{"compound": "CaSnCl4", "space_group": "C2/m, no. 12", "method": "r2SCAN+rVV10", "density [g/cm³]": 2.912, "mean distance to the nearest neighbour [Å]": 2.758, "lattice constant a [Å]": 13.47, "lattice constant b [Å]": 4.129, "lattice constant c [Å]": 7.261, "β of the conventional cell [°]": 121.9}
{"compound": "NiAu2Zn3", "space_group": "P4/mmm", "method": "BEEF-vdW", "volume [Å³/atom]": 15.2}
{"compound": "B3 BeSe", "system": "(001) in-plane biaxial strain of +3%", "experiment": "unstrained BeSe (adamantine, F-43m): band gap 4.3 eV (300 K)", "method": "DFT-HSE06", "calculated band gap [eV]": 3.19}
{"compound": "SrAlPd2Ga", "space_group": "I-4m2", "method": "r2SCAN+rVV10", "formation energy [eV/atom]": -0.71}